1. WF6 on α-cristobalite SiO2(101) with 4.9 NH2/nm², not dissociated, surface concentration 0.61E14 cm-2: r2SCAN+rVV10 (remark: the surface is metastable, as it has a lower form) shortest W_ads–N_surf bond distance 2.25 Å, largest change in tungsten-fluorine bond length on adsorption 0.049 Å